DFT results

Task: estimate the DFT-r2SCAN result for monoclinic HfO2, space group P21/c (clamped to the polar phase's (001) plane at +2% biaxial strain, in its own lowest orientation) (remark: not checked against measurements).
Answer: total energy relative to the ferroelectric orthorhombic (Pca2_1) film -95.2 meV per formula unit

Task: estimate the r2SCAN+rVV10 result for Gd-substituted polar orthorhombic Hf0.5Zr0.5O2 with Gd on 6.25% of cation sites and 1.56% of the O sites vacant to compensate it (clamped to the polar phase's (111) plane at -3% biaxial strain, in its own lowest orientation, one quasi-random Hf15Zr15Gd2O63 cell) (remark: not checked against measurements).
Answer: total energy relative to the ferroelectric orthorhombic (Pca2_1) film -1.1 meV per formula unit

Task: estimate the DFT-PBEsol result for antipolar Pbca-HfO2 with 3.12% of the host cations replaced by magnesium and 1.56% of the oxygen sites left vacant to compensate (clamped to the polar phase's (001) plane at -1% biaxial strain, in its own lowest orientation, one quasi-random Hf31MgO63 cell) (remark: not checked against measurements).
Answer: total energy relative to the ferroelectric orthorhombic (Pca2_1) film -18.6 meV per formula unit

Q: What does DFT-PBEsol give for Y-substituted polar orthorhombic Hf0.5Zr0.5O2 with Y on 6.25% of cation sites and 1.56% of the O sites vacant to compensate it (clamped to the polar phase's (111) plane at -3% biaxial strain, in its own lowest orientation, one quasi-random Hf15Zr15Y2O63 cell) (remark: not checked against measurements)?
A: The total energy relative to the ferroelectric orthorhombic (Pca2_1) film is -1.2 meV per formula unit.

Task: estimate the r2SCAN+rVV10 result for antipolar orthorhombic (Pbca) Hf0.5Zr0.5O2 doped with 6.25 cat.% Ce (clamped to the polar phase's (001) plane at 0% biaxial strain, in its own lowest orientation, one quasi-random Hf15Zr15Ce2O64 cell) (remark: not checked against measurements).
Answer: total energy relative to the ferroelectric orthorhombic (Pca2_1) film -11.3 meV per formula unit

Task: estimate the DFT-PBEsol result for o-Hf0.5Zr0.5O2 (Pca2₁, polar) (clamped to the polar phase's (111) plane at -1% biaxial strain, in its own lowest orientation, one quasi-random Hf16Zr16O64 cell) (remark: not checked against measurements).
Answer: total energy relative to the ferroelectric orthorhombic (Pca2_1) film 0.0 meV per formula unit

Q: What does DFT-r2SCAN give for ZrO2 in the antipolar orthorhombic phase, space group Pbca (No. 61) (clamped to the polar phase's (111) plane at -2% biaxial strain, in its own lowest orientation) (remark: not checked against measurements)?
A: The total energy relative to the ferroelectric orthorhombic (Pca2_1) film is -17.0 meV per formula unit.

Q: What does HSE06 on r2SCAN+rVV10 geometries give for antipolar Pbca-Hf0.5Zr0.5O2 with 6.25% of the host cations replaced by aluminum and 1.56% of the oxygen sites left vacant to compensate (clamped to the polar phase's (001) plane at +2% biaxial strain, in its own lowest orientation, one quasi-random Hf15Zr15Al2O63 cell) (remark: not checked against measurements)?
A: The total energy relative to the ferroelectric orthorhombic (Pca2_1) film is 12.2 meV per formula unit.